1. YGe$_2$SbTe$_5$ (P3m1): DFT (PBE) theoretical minimum direct energy gap 0.547 eV
2. cubic PbZrO$_3$: AM05 theoretical minimum direct energy gap 2.424 eV
3. PbSiCl$_6$ (P312), applied [11$\bar{2}$0]–[0001] shear of +1.5%: HSE06@PBE theoretical minimum direct energy gap 4.755 eV
4. 10H-SiC (P3m1), ε$_{biax}$ = +1.2% in the (0001) plane: HSE06@PBE theoretical minimum direct energy gap 4.157 eV [experiment: unstrained SiC (cubic, F-43m): smallest direct gap = 6.0 eV (300 K)]